Computed values

Compound	Symmetry	System	Method	Remark	Result
AsAl2BN4	Pm	-	DFT (PBE)	-	hole mass (harmonic mean over directions) 1.303 m_e
SrSnTi2O6	P4/mmm	pressure: 8 GPa	DFT (PBE)	doubtful	hole mass (harmonic mean over directions) 0.801 m_e
tetragonal barium titanium oxide	-	+1% strain applied along the [100] axis	GLLB-SC	doubtful	hole mass (harmonic mean over directions) 1.474 m_e
SrTiO3	P63/mmc	-	RPBE	-	hole mass (harmonic mean over directions) 1.459 m_e
GaAlPSb	Pmm2	-	WC	doubtful: the gap is so narrow that the bands may be inverted	hole mass (harmonic mean over directions) 0.148 m_e
fluorite zirconium oxide	-	pressure: 10 GPa	DFT (PBEsol)	-	hole mass (harmonic mean over directions) 0.698 m_e
AlB3N4	Pmm2	-	DFT (LDA)	-	hole mass (harmonic mean over directions) 1.152 m_e
W2Mo2S3Se5	P3m1	+1.5% biaxial strain parallel to (0001)	PBE+D3(BJ)	-	hole mass (harmonic mean over directions) 0.904 m_e; energy relative to the unstrained cell 6.237 meV/atom; mean in-plane stress, positive in tension 3.606 GPa
Al3B4N7	Cm	-	DFT (LDA)	-	hole mass (harmonic mean over directions) 1.296 m_e
NaLiP2Se4	Cm	constrained to the NaLiAs2Se4 lattice	mBJ	-	hole mass (harmonic mean over directions) 0.141 m_e
SnGeO4	P2/c	+2% biaxial strain in the (001) plane, other dimensions held	WC	doubtful	hole mass (harmonic mean over directions) 3.640 m_e
MgCd2ZnO4	P3m1	-	PBE+U	doubtful: the gap is so narrow that the bands may be inverted	hole mass (harmonic mean over directions) 0.362 m_e